Simulation summary

Crystal, Symmetry, Case, Functional, Remark, Result
α-quartz silicon dioxide, "P3221, #154", "H interstitial defect adjacent to a F-on-O substitution, μ_tot(q = +1) = 1 μB, μ_tot(q = 0) = 0 μB", DD-r²SCAN, one charge is never the lowest (negative U); one vibration describes it poorly; such values missed their lab check, "HR factor, q = +1, starting at the q = 0 geometry 44; accepting-mode phonon energy ħΩ for charge state +1, along the +1/0 configuration coordinate 51 meV; HR factor, q = 0, starting at the q = +1 geometry 82; accepting-mode phonon energy ħΩ for charge state 0, along the +1/0 configuration coordinate 52 meV; full width at half maximum of the emission band at 0 K for electron capture at charge +1 0.67 eV"
short-circuited Ru(0001)/wurtzite AlN(0001)/Ru(0001) capacitor, -, "8 cation planes thick, hcp Ru strained to fit the film, abrupt single-domain model, with 1 N added for each outermost cation at its top interface, polarized toward the top interface, planes counted from the interface that the polarization points away from", r²SCAN+rVV10, not checked against measurements, layer-averaged cation Bader charge (cation layer 7) 2.40 e; layer-averaged cation Bader charge (cation layer 8) 2.40 e
"α-Al2O3 (0001) (hydroxylated, bridging OH: 15.3 nm⁻²)", -, "N atom (bonded to 3 C and Al) of intact adsorbed AlH3(NEtMe2), areal coverage of 0.73 per square nanometer", PBEsol ΔSCF on r²SCAN+rVV10 geometries, not checked against measurements, core-level N 1s binding-energy shift (relative to N bonded to 3 C and Al in gaseous AlH3(NEtMe2)) -1.61 eV
4H-SiC (P63mc) with Tl on 1.56% of the Si sites (7.6×10²⁰ cm⁻³), -, "periodic array of neutral dopants, site beside 4 C (hexagonal), at the undoped r2SCAN lattice, site symmetry 3m, no spin-orbit coupling", TASK on r²SCAN geometries, "not checked against measurements; another form is close in energy, and other methods may prefer it; its carriers are neither clearly free nor bound", doping-induced energy shift of the lowest sublevel of the split minority-spin conduction band minimum 0.020 eV; spectral weight of the lowest component of the split conduction band minimum in the minority-spin channel 30 %; dopant-induced shift ΔE of the second-lowest sublevel of the minority-spin conduction-band edge 0.071 eV; minority-spin spectral weight of the second-lowest CBM sublevel 61 %
reaction Rh(Me-amd)(CO)2* → Rh(Me-amd)(CO)* + CO* on Rh(111) precovered with 7.6 CO per nm², -, "1.57 nm² cell, Me-amd: N,N'-dimethylacetamidinate", RPBE//rev-vdW-DF2, "the reactant is unbound in this method, so this means little; the top lies below the separated reactants or products", activation energy from the adsorbed reactant -0.33 eV
4H-carborundum, -, "Ta-on-C substitution, off-center Ta_C at the k site of the 4H polytype, +2 charge state with 1 unpaired electron, without free-carrier scattering, isotropic average", r²SCAN + T-matrix and Boltzmann transport, this method missed its lab check on dopants that give free carriers; the defect's scattering is probably a little low; leaves out scattering by the defect's spin or reorientation, "threshold defect concentration (10% decrease in lattice thermal conductivity κ_lat, 300 K) 8.9e+17 per cm³; threshold defect concentration (50% decrease in lattice thermal conductivity κ_lat, 300 K) 1.6e+19 per cm³"
antipolar Pbca phase of ZrO2 with Tb substituted on 6.25% of the cation sites and 1.56% of the O sites vacant for charge compensation, -, "fully relaxed, single Zr30Tb2O63 SQS", HSE06 on r²SCAN+rVV10 geometries, not checked against measurements; 4f levels left out, "energy of the highest filled state with respect to the polar Pca2_1 phase's, with the anions as the alignment reference -0.11 eV; lowest unoccupied level relative to that of the polar Pca21 phase, aligned at the anions -0.22 eV"
InGaZnO4 glass, -, "reaction Ga-O + CH3OH → Ga-OCH3 + H-O of one molecule with one Ga-O bond, at one 1.91 Å bond chosen for a low-energy saddle point, where the Ga under attack has 5 O neighbours and the leaving O has 2 Ga and 1 In, its other bonds lying at 104° and 105° to this one", r²SCAN+rVV10, a learned potential made the glass; other bonds change too, ZPE correction to the energy of the unreacted molecule next to the bond (relative to the free gas and bare glass) 0.12 eV; reaction-energy zero-point correction ΔZPE (free gas and pristine glass as reference) 0.12 eV
Pca2_1 HfO2 (001) slab in vacuum (2 cation layers), -, "polar direction [001], 1×2 periodicity, 1 O²⁻ relocated per 52 Å² cell (negative face → positive face, by as-cleaved polarity)", r²SCAN on r²SCAN+rVV10 geometries, "not checked against measurements; the film left that phase as it relaxed, and what it became depends on the search; rough, as the bare film leaves this phase", (E − E_bare)/N for N charge pairs placed on the film's surfaces -0.808 eV
bare (010) surface of β-Ga2O3, -, "etch step CHF3(g) → CF2 (near the surface, with no covalent bond to it) + F (on 2 Ga) + H (on 1 O) (CHF3 breaking its C-F bond), lateral cell size: 1.37 nm²", r²SCAN+rVV10, "other bonds change too; the surface is metastable, as it has a lower form; charges from the smooth valence density", q_Bader(TS) summed over the atoms from the gas -0.05 e
dissociation step *CHCCH(CH)O → *CHCHO + *CHC on the (100) facet of Ir, -, -, r²SCAN+rVV10//rev-vdW-DF2, not checked against measurements, ΔrE for separately adsorbed species -0.88 eV
"Ru(0001), with a full layer of H in fcc hollows", -, "C atom (in a molecule with no bond to the surface; bonded to 3 H and Si; one of 2 alike) of intact adsorbed SiMe2(NMe2)2, coverage 0.99 per nm²", r²SCAN ΔSCF on r²SCAN+rVV10 geometries, "not checked against measurements; at best metastable, as a reacted form is lower; the hole is probably overscreened in this small cell; a charge-transfer final state, so the main line may lie higher", "EB(C 1s) + Φ(adsorbate-free surface) − EB(C 1s, C bonded to 3 H and Si in SiMe2(NMe2)2 gas) 0.09 eV; final-state (screening) part of the C 1s shift (relative to C bonded to 3 H and Si in gaseous SiMe2(NMe2)2, after adding the adsorbate-free surface's work function) -0.83 eV"